Simulation summary

| Crystal | Space group | Case | Method | Shortest W-C distance (among the unstrained crystal's neighbours, at the highest stress) [Å] | Longest W-C distance (among the unstrained crystal's neighbours, at the highest stress) [Å] |
|---|---|---|---|---|---|
| WC | P-6m2 | WC-type structure, in tension along [10-11], other stresses relaxed | DFT-r2SCAN | 2.17 | 2.55 |